Computed values

We ran HSE06 hybrid DFT on interstitial H near the polar-face SiO2/4H-SiC interfaces, model 3 (1.7 Å into the 4H-SiC from interface 1, the Si face, (0001), of 4H-SiC against SiO2, bonded to 1 C at charge +1, bonded to 3 Si at charge -1) (remark: one site in one model; a metastable level; this method missed its lab check) and found that its transition level above valence band of 4H-SiC (+1/0) is 2.45 eV, its transition level below conduction band of 4H-SiC (+1/0) is 0.69 eV, its transition level above valence band of amorphous SiO2 (+1/0) is 4.95 eV, its transition level below conduction band of amorphous SiO2 (+1/0) is 2.52 eV, its transition level above valence band of 4H-SiC (0/-1) is 1.46 eV and its transition level below conduction band of 4H-SiC (0/-1) is 1.68 eV.